First-principles data

As measured, HfH2 (I4/mmm) has a density of 11.36 g/cm³ (fct). r²SCAN gives epsilon-hafnium(II) hydride a density of 11.59 g/cm^3, a cohesive energy (E$_{coh}$) of 4.21 eV atom⁻¹ and a D(E$_{F}$) of 0.16 per eV per atom.